Calculated properties

Formula & System & Functional & Remark & Result \\
\hline
Si(110), with one H on each top Si atom & etch step (*Si)(*SiH)2SiF + H2O(g) → (*Si)(*SiH)SiF(OH) + *SiH2 (H2O breaking the Si-Si chain bond), 1.25 nm² cell & HSE06-D3(BJ)//r²SCAN+rVV10 & not checked against measurements & binding energy of the reactant to the surface (negative if bound) -0.20 eV; product energy minus the sum of the isolated reactant energies 0.10 eV \\
methylated amorphous SiO2 with 2.8 Si-CH3/nm² and 1.4 OH/nm² (model of SiOCH) & tricarbonyl(2,3-dimethylbutadiene)ruthenium adsorbed on a full inhibitor layer of bis(dimethylamino)dimethylsilane (bound by SiMe2(NMe2)2 + H* → SiC4H12N* + C2H7N; 0.7 per nm²), in-plane cell area 1.45 nm² & r²SCAN+rVV10 & not checked against measurements; one patch of a glass that a learned potential made; the slab may have a lower form & adsorption energy for molecular (undissociated) adsorption, negative if favourable -0.61 eV \\
reaction AlH(EtCp)* → Al(EtCp)* + H* on Al/Co-terminated CoAl(110) & - & rev-vdW-DF2 & this method missed its lab check & activation energy (E_a) relative to the adsorbed reactant state 0.02 eV \\
Zn at the Σ17 (410)[001] symmetric tilt grain boundary in fcc Cu & substituted for Cu, areal solute concentration 3.79 atoms/nm² & PBEsol + Landauer transport & the same calculation in r2SCAN missed its lab check on pure metals' clean boundaries; may not be converged & additional specific resistance due to the solute -0.014 fΩ m²; resistance-area product 0.114 fΩ m²; average electron reflection coefficient 11.5 %; specific Landauer conductance (per unit area) 1.009 ×10¹⁵ S/m² \\
first transition state in the aqueous cleavage of the In-Sb bond of InCl2(H2O)-SbH2 (a cluster model of InSb) by acid hydrolysis with H3O⁺ & 3 further explicit waters, etchant at 1 mol/L, hydrolysis; at this point: 2 H transfers & ωB97M-V/SMD//B3LYP-D4 & - & Wiberg index of the scissile In–Sb bond to the leaving group 0.83; IAO charge on the central In atom 1.09 e; IAO-derived partial atomic charge on the Sb being displaced 0.48 e \\
gas-phase dissociation SiCpH3⁻ → SiH3⁻ + Cp & - & ωB97M-V//ωB97X-D3(BJ) & not checked against measurements; the ion is at best metastable & dissociation energy at 0 K 0.94 eV \\
initially bare m-HfO2(-111) after adsorption of 6.9 HCl/nm² & removal of one surface atom as HfCl4(g), 1.31 nm² slab cell & RPBE//r²SCAN+rVV10 & not checked against measurements; a rebuilt layer, which a real surface needn't reach; an upper bound & minimum removal energy over the sites sampled, any ligands coming from the surface 0.67 eV \\
amorphous phase of In-Ga-Zn-O with 10:1:1 cation stoichiometry & In atom (bonded to 5 O at 2.07 to 2.24 Å), undefected host, quenched structure no. 2 & DFT (r2SCAN) & such values missed their lab check, which had only other elements; a learned potential made the glass & C_Q(¹¹⁵In) -270 MHz; electric field gradient asymmetry parameter 0.73 \\
O adatom on Cp-covered Rh(111) (1.3 Cp nm⁻²) & slab cell with a surface area of 1.57 nm² & optB88-vdW//rev-vdW-DF2 & the same calculation in rev-vdW-DF2 missed its lab check on clean surfaces & formation energy ΔE_f with respect to gaseous H2O and H2 0.15 eV \\
the gas-phase protolysis GeCl4 + HCOOH → GeCl3OCHO + HCl & - & PBE0-D3(BJ)//ωB97X-D3(BJ) & - & ΔH of reaction at 298 K 38.6 kJ mol⁻¹ \\
F⁻-mediated splitting of SiH3-SnH3 (SiGeSn model cluster) at its Si–Sn bond under aqueous conditions & microsolvated by 3 extra waters, 1 mol/L etchant, associative route & r²SCAN-D4/SMD//B3LYP-D4 & this method missed its lab check & reactant-complex free energy at 25 °C, referenced to the free reactants 31.5 kJ mol⁻¹; first transition-state free energy referenced to the reactants at infinite separation (silicon–fluorine bond formation, 25 °C) 54.5 kJ mol⁻¹; Gibbs free energy of the first intermediate (adduct) relative to the separated reactants at 25 °C 27.9 kJ mol⁻¹; G_rel of intermediate 2 after bond scission and attachment of a new group to the center (25 °C, reference: separated reactants) 20.9 kJ mol⁻¹; G_rel of intermediate 3 (bond cleaved, new substituent on the central atom, 25 °C, zero at isolated reactants) 19.8 kJ mol⁻¹; Gibbs free energy of the fourth transition state (H transfer) relative to the separated reactants at 25 °C 52.1 kJ mol⁻¹ \\
electron-induced ion-pair dissociation of gaseous MnCl(CO) into CO⁺ and MnCl⁻ & - & CCSD(T)//ωB97X-D3(BJ) & not checked against measurements; spin-contaminated & thermodynamic threshold energy at 0 K 12.97 eV \\
layered hexagonal Al0.67Sc0.33N alloyed with B (8.33% of the cation sublattice), flat layers imposed & -1% biaxial strain relative to the wurtzite phase's (0001) plane, one Al28Sc16B4N48 SQS cell & r²SCAN+rVV10 & - & average effective coordination number of Al 3.4; average bond length of Al 1.847 Å; average effective coordination number of Sc 4.1; average bond length of Sc 2.052 Å; average effective coordination number of B 2.9; average bond length of B 1.496 Å \\
amorphous indium-zinc oxide (1:2 In:Zn) & Zn atom (neighbours O at 2.00, 2.01, 2.03, 2.31, 2.33 and 2.45 Å; nearest metal Zn at 2.81 Å; 4.63 Å from the defect) at an O vacancy (charge +1; the missing O was bonded to 2 In and 1 Zn; nearest metals Zn at 1.7 Å, In at 1.8 Å, In at 2.3 Å, In at 3.3 Å and Zn at 3.6 Å) & LAK on r²SCAN geometries & a learned potential made the glass; this form is never the stable one in HSE06 & N_s↑ − N_s↓ in the atom's PAW sphere 0.001 electrons; l = 1 projected spin population in the atom's PAW augmentation sphere 0.001 electrons; net spin of d character in the atom's projector augmented-wave sphere 0.002 electrons \\
gas-phase dissociation GeMeI3 → GeMeI2 + I & - & B2GP-PLYP-D3(BJ)//ωB97X-D3(BJ) & not checked against measurements & bond dissociation energy at 0 K 2.65 eV \\
OH-terminated amorphous Al2O3 (7.2 OH nm⁻²) & reaction O-[C3H9Si]* + AlMe2(OiPr) → O-AlMe(OiPr)* + [C3H9Si]Me (AlMe2(OiPr) = isopropoxodimethylaluminium) at a full inhibitor layer of (dimethylamino)trimethylsilane (bound by SiMe3(NMe2) + H* → SiC3H9* + C2H7N; 2.7 per nm²), less one molecule per cell,, in-plane cell area 1.11 nm² & rev-vdW-DF2//r²SCAN+rVV10 & not checked against measurements; a higher saddle may lie on the way; one patch of a glass that a learned potential made; the slab has a lower form & E_TS relative to the separated reactants -0.18 eV; activation energy from the adsorbed state 1.96 eV \\